First-principles data

PBEsol run on SrCa3Pd4 (P4/mmm) finished: mean density of states in a window of roughly ±0.4 eV centred on E_F = 0.381 states/eV per atom
PBEsol run on MgRh2 (Fd-3m), Ba_{Mg}, sublattice concentration 1/8 finished: mean density of states in a window of roughly ±0.4 eV centred on E_F = 0.970 states/eV per atom
r2SCAN+SOC run on WB (C2/c), Cl_{B}, sublattice concentration 1/14 finished: mean density of states in a window of roughly ±0.4 eV centred on E_F = 0.354 states/eV per atom
SG4 run on Ge4C (P-1), In_{Ge} (site 4 of 4), sublattice concentration 1/24 finished: mean density of states in a window of roughly ±0.4 eV centred on E_F = 0.108 states/eV per atom
mTASK run on YNbAsO (P4/nmm), Y_{Nb} (q = 0), 32-atom simulation cell finished: mean density of states in a window of roughly ±0.4 eV centred on E_F = 0.347 states/eV per atom
PBEsol run on Ti5CuSb3 (P63/mcm), Mo_{Ti} (8-fold site), sublattice concentration 1/20 finished: mean density of states in a window of roughly ±0.4 eV centred on E_F = 0.734 states/eV per atom
r2SCAN run on Y6AuAg5 (P2/m), La_{Y} (14-fold site), sublattice concentration 1/12 finished: mean density of states in a window of roughly ±0.4 eV centred on E_F = 0.686 states/eV per atom
PBEsol run on CuIn5 (I4/mcm), Pt_{Cu}, sublattice concentration 1/4 finished: mean density of states in a window of roughly ±0.4 eV centred on E_F = 0.347 states/eV per atom
N12 run on MgLa3In12 (P4/mmm) finished: mean density of states in a window of roughly ±0.4 eV centred on E_F = 0.521 states/eV per atom
r2SCAN+SOC run on LaCuNiGe2 (Cmme), Si_{Ge} (5-fold site), sublattice concentration 1/12 finished: mean density of states in a window of roughly ±0.4 eV centred on E_F = 0.415 states/eV per atom
HSE06 run on YAu3 (Pmmn), Ga substituting for Au (site 1 of 2), 1 in 24 finished: mean density of states in a window of roughly ±0.4 eV centred on E_F = 0.310 states/eV per atom
HSE03 run on Mn5Si3-type Y5Si3, Ba_{Y} (15-fold site), sublattice concentration 1/20 finished: mean density of states in a window of roughly ±0.4 eV centred on E_F = 0.516 states/eV per atom
PBEsol run on hcp Mg finished: mean density of states in a window of roughly ±0.4 eV centred on E_F = 0.397 states/eV per atom
HSE06 run on Mn2Pd4InSn (R-3m), Sn_{Mn} (q = 0), 32-atom simulation cell finished: mean density of states in a window of roughly ±0.4 eV centred on E_F = 0.288 states/eV per atom, degree of spin polarisation around E_F = -11.93 %, total spin magnetic moment of the cell = 31.24 μ_B, maximum site-projected spin moment = 4.436 μ_B
r2SCAN run on MgYSc2O (P4/mmm) finished: mean density of states in a window of roughly ±0.4 eV centred on E_F = 0.682 states/eV per atom
r2SCAN run on CoPt5 (Amm2), Pd substituting for Pt (site 3 of 5), 1 in 30 finished: mean density of states in a window of roughly ±0.4 eV centred on E_F = 1.049 states/eV per atom, degree of spin polarisation around E_F = -24.40 %, total spin magnetic moment of the cell = 22.69 μ_B, maximum site-projected spin moment = 2.294 μ_B
r2SCAN run on Ti3SnC (Cmcm) finished: mean density of states in a window of roughly ±0.4 eV centred on E_F = 0.638 states/eV per atom
PBEsol run on WAlC2 (P3m1) finished: mean density of states in a window of roughly ±0.4 eV centred on E_F = 0.372 states/eV per atom
PBEsol run on Sc4GaTe2Se (P2/m) finished: mean density of states in a window of roughly ±0.4 eV centred on E_F = 0.431 states/eV per atom
r2SCAN+SOC run on Pt2Si3 (P63/mmc), Pb substituting for Pt, 1 in 12 finished: mean density of states in a window of roughly ±0.4 eV centred on E_F = 0.275 states/eV per atom
revTPSS run on ScTiSi (P4/nmm) finished: mean density of states in a window of roughly ±0.4 eV centred on E_F = 0.900 states/eV per atom
PBEsol run on MoAl12 (Im-3), Ti_{Al}, with 8.33% titanium finished: mean density of states in a window of roughly ±0.4 eV centred on E_F = 0.508 states/eV per atom
r2SCAN+SOC run on B6C (R-3m), Ge_{B} (next to 1 C), sublattice concentration 1/48 finished: mean density of states in a window of roughly ±0.4 eV centred on E_F = 0.059 states/eV per atom
AM05 run on CrB-type ScSi (Cmcm) finished: mean density of states in a window of roughly ±0.4 eV centred on E_F = 0.536 states/eV per atom
optPBE-vdW run on TiCu3S4 (I-42m), V_{Ti} (q = 0), 32-atom simulation cell finished: mean density of states in a window of roughly ±0.4 eV centred on E_F = 0.728 states/eV per atom
SOGGA run on TiWNiCu (P4mm) (remark: doubtful: the average over energy may be far from the value at the Fermi level itself, and can even change the other way) finished: mean density of states in a window of roughly ±0.4 eV centred on E_F = 0.930 states/eV per atom
SG4 run on CaPd2GeSi (P4/nmm), Ge_{Pd} (q = 0) (4-fold site), 40-atom simulation cell finished: mean density of states in a window of roughly ±0.4 eV centred on E_F = 0.438 states/eV per atom
HSE06 run on LaPdP (P63/mmc), Ba_{La}, sublattice concentration 1/8 (remark: doubtful) finished: mean density of states in a window of roughly ±0.4 eV centred on E_F = 0.133 states/eV per atom
r2SCAN run on Ti3SiN2 (P63/mmc) finished: mean density of states in a window of roughly ±0.4 eV centred on E_F = 0.378 states/eV per atom
PBEsol run on BaCuAlSi2 (I-4m2), Zn_{Si}, sublattice concentration 1/10 finished: mean density of states in a window of roughly ±0.4 eV centred on E_F = 0.239 states/eV per atom
SG4 run on CsCl-type CoAl, Mo_{Co}, sublattice concentration 1/16 finished: mean density of states in a window of roughly ±0.4 eV centred on E_F = 0.546 states/eV per atom
PBEsol run on CaPd2Au4 (I4/mmm), Zn_{Au}, sublattice concentration 1/16 finished: mean density of states in a window of roughly ±0.4 eV centred on E_F = 0.353 states/eV per atom